DFT results

Within r2SCAN on r2SCAN+rVV10 geometries, reacted GaEt3 (split into C4H10Ga (on Si) and C2H5 (on Si)) on clean Si(100)-p(2×2) with buckled dimers (coverage 0.85 per nm²) (remark: other products may be lower) is found to have an adsorbate-induced vacuum level shift relative to the adsorbate-free surface of -0.62 eV.
Reacted MeOH (split into CH3O (on Si) and H (on N)) on beta-Si<sub>3</sub>N<sub>4</sub> (0001) (clean surface) (coverage 0.67 per nm²) was studied in r2SCAN on r2SCAN+rVV10 geometries (remark: the surface is metastable, as it has a lower form; other products may be lower), where its adsorbate-induced vacuum level shift relative to the adsorbate-free surface equals -0.27 eV.
Reacted HCOOH (split into CHO2 (on In and Zn) and H (on O)) on clean amorphous InGaZnO<sub>4</sub> surface (coverage 0.86 per nm²) was studied in r2SCAN on r2SCAN+rVV10 geometries (remark: one small patch, and a learned potential made the glass; other products may be lower), where its adsorbate-induced vacuum level shift relative to the adsorbate-free surface equals -0.67 eV.
Reacted C2H2 (turned into C2H3O (with OH from the slab, on Si)) on silanol-terminated SiO<sub>2</sub> (α-cristobalite, (101) face) with 4.9 single ≡Si–OH sites per nm² (coverage 0.61 per nm²) was studied in r2SCAN on r2SCAN+rVV10 geometries (remark: other products may be lower), where its adsorbate-induced vacuum level shift relative to the adsorbate-free surface equals -0.13 eV.